Simulation summary

V2Pt9In (P4/mmm) was studied in r²SCAN, where its volume equals 15.2 Å³/atom.
InIr2La5 (I4/mcm) was studied in r²SCAN, where its volume equals 29.6 Å³/atom.
PuPb2NaCl8 (P2/m) was studied in r²SCAN+rVV10, where its volume equals 29.9 Å³/atom.
Within r²SCAN, Bi2PtPd8 (Immm) is found to have a volume of 17.3 Å³/atom.
CuNaSe2 (Pnnm) was studied in r²SCAN, where its volume equals 22.6 Å³/atom.
HfNi2Na3O6 (C2/m) was studied in r²SCAN+U, where its volume equals 10.8 Å³/atom.
Within r²SCAN, In4Co2Hf5 (Pbam) is found to have a volume of 19.2 Å³/atom.
Within r²SCAN+rVV10, Al3AsTe3 (Cm) is found to have a volume of 28.7 Å³/atom.